DFT results

According to r²SCAN+rVV10, the polar Pca2₁ phase of Hf₀.₅Zr₀.₅O₂ with 6.25 cat.% Ce ((111) film at 0% biaxial strain, one quasi-random Hf15Zr15Ce2O64 cell, uniform polarization reversal through the tetragonal structure) (remark: not checked against measurements) has a barrier height for polarization switching of 52.1 meV per formula unit, an energy of the switched state relative to the initial state, with the dopant sites unchanged of 3.0 meV per formula unit, a ferroelectric polarization Ps along c, half of the total reversal 2P_s of 51.5 μC/cm2 and an out-of-plane spontaneous polarisation of 30.0 μC/cm2. According to GGA-PBEsol, Au_4 on θ-TaN(0001) terminated by 1 ML NH at the next N sites (lowest flat-lying form) (remark: an idealized termination) has a r_min(Au-Au) within the cluster of 2.51 Å, a nearest-neighbor distance to a surface H atom of 2.13 Å, a net atomic charge summed over the cluster, Bader method of -0.53 e, a Hirshfeld net spin population N↑ − N↓ of the cluster of 0.0 μ_B and a cluster–substrate binding energy excluding the relaxation of the detached cluster (positive = bound) of 1.35 eV. At the PBEsol on r²SCAN+rVV10 geometries level, a free-standing (100) film of 6 cation layers cut from antipolar orthorhombic (Pbca) ZrO2 (indexed on a 10.1 × 5.3 × 5.1 Å cell, with 1 HCl taken up on each face per 27 Å² cell) (remark: not checked against measurements) shows a surface energy γ (mean of both faces, relative to the crystal and free HCl at 0 K) of 0.6 J/m², an E_form from bulk monoclinic P21/c and free molecular HCl at 0 K of 206.4 meV per cation, a parent-crystal ΔE vs. bulk monoclinic (P21/c) of 41.0 meV per cation and an average adsorption energy E_ads per HCl molecule, referenced to the clean slab (negative if favourable) of -1.890 eV. According to transition-state theory on HSE06-D3(BJ)//r²SCAN+rVV10, the reaction HfCp(NMe2)3 → HfCp(NMe2)3* (between the inhibitors; HfCp(NMe2)3 = (cyclopentadienyl)tris(dimethylamido)hafnium) at a full inhibitor layer of 1,3-dimethylimidazol-2-ylidene (bound by IMe + H* → C5H9N2*; 0.8 per nm²) on amorphous HfO2 with 6.7 OH per nm² (1.19 nm² cell, gas at 10 Pa) (remark: not checked against measurements; from a constrained structure, not a true saddle; one patch of a glass that a learned potential made; the top may be a constrained point on the way into the layer; with estimated vibrations) has a decadic logarithm of the rate coefficient in s⁻¹ for reaction out of the adsorbed state at 250 °C of 8.9.